Simulation summary

We ran TASK on the (11-20) surface of Hf2PdP2 (P63/mmc) (7.8 Å film) and found that its work function φ is 3.9 eV.